Computed values

a (001)-oriented AuCuFe2Bi2 surface (P-4m2) (7.6 Å film) was studied in PBE, where its magnetic moment equals 0.90 μB/atom.

a (010)-oriented Co9Cu surface (Amm2) (6.3 Å film) was studied in LDA, where its magnetic moment equals 1.58 μB/atom.